Calculations on a vacant O site with NH introduced, near the interface of amorphous SiO2 on amorphous InGaZnO4 (3.3 Å deep in a-InGaZnO4, measured from interface 1) with HISS (remark: one site in one model; includes a wider rearrangement of the stack; a lower structure may be missing; the passivant doesn't stay bonded at the defect; an unsure charge correction; not checked against measurements) yield a binding energy of NH at the defect relative to a free NH radical (positive if bound), same charge +2 before and after of 1.79 eV, a NH binding energy Eb (free-radical reference, EF at the a-InGaZnO4 VBM, positive = bound) of 5.62 eV and a NH binding energy referenced to the isolated radical (Fermi level at the center of the amorphous InGaZnO4 bandgap, positive if favorable) of 2.06 eV.